Simulation summary

r2SCAN gives LuSc₅SiSe₃S₂ (Cm) a mean distance from the Lu site to its 6 nearest neighbours of 2.750 Å.
HSE06+D3 gives LuAlCl₆ (C2) a mean distance from the Lu site to its 6 nearest neighbours of 2.594 Å.
HSE06+D3 predicts that Lu2In2SeS5 (Cm) has a mean distance from the Lu site to its 6 nearest neighbours of 2.718 Å.
PBEsol gives LuHfZr2N4 (P2/m) a mean distance from the Lu site to its 6 nearest neighbours of 2.304 Å.